We ran r2SCAN on BeCd₃Te₃Se (R3m) and found that its mean electron mass is 0.13 m_e.
When Mg₂CdHf₃N₆ (P31m) is calculated with r2SCAN, the mean electron mass is 0.80 m_e.
We ran r2SCAN on Al5AsP3Sb (Cm) (remark: doubtful) and found that its mean electron mass is 0.32 m_e.
We ran r2SCAN on Ru₄Sb₃AsS₄ (P1) and found that its mean electron mass is 0.88 m_e.
We ran SOGGA on In4Ga2Te3Se3 (Cm) and found that its mean electron mass is 0.11 m_e.
When ordered In₀.₄Al₀.₆P (C2) is calculated with TASK (remark: doubtful), the mean electron mass is 0.33 m_e.
We ran LDA on a two-dimensional (2D) nanosheet of ordered W₀.₅Mo₀.₅SSe (Pmc2₁) (2 layers) (remark: doubtful) and found that its mean electron mass is 0.64 m_e.
We ran AM05 on Rb₂KTaNb₂O₉ (P3m1) and found that its mean electron mass is 0.64 m_e.
When KSnF3 (R-3) is calculated with LDA, the mean electron mass is 1.11 m_e.
We ran LDA on Sr₂Sn₃O₈ (C2/m) and found that its mean electron mass is 0.34 m_e.
When GaBSi₄P₂ (I4̄) is calculated with r2SCAN (remark: doubtful), the mean electron mass is 0.32 m_e.
When InGaSe2 (P3m1) is calculated with rev-vdW-DF2 (remark: doubtful: the gap is so narrow that the bands may be inverted), the mean electron mass is 0.06 m_e.